Computed values

According to r2SCAN+rVV10, AlCoNb [Pnma, orthorhombic] has a calculated band gap of 0.00 eV. According to HSEsol+SOC, RbLi2InCl6 [R-3] has a calculated band gap of 5.32 eV. According to HSE, a (110) thin film of CoCuPt2 (about 8 Å thick) has a calculated band gap of 0.00 eV. According to GGA-PBEsol, a (10-10) slab of BaGa4Pt2Rh [R-3m, rhombohedral] (3.7 Å film) has a calculated band gap of 0.00 eV.